Computed values

r2SCAN+rVV10 gives MoCl5 adsorbed on a full inhibitor layer of pentanenitrile (bound by BuCN → C5H8N* + ½ H2; 2.6 per nm²) on Mo (110), bare (supercell area of 1.54 nm²) a d_min(Cl_molecule–Mo_surface) of 2.52 Å, a height of the precursor Mo atom above the topmost heavy atom of the undisturbed layer of 1.0 Å and a Q_Bader(adsorbate) of -1.35 e.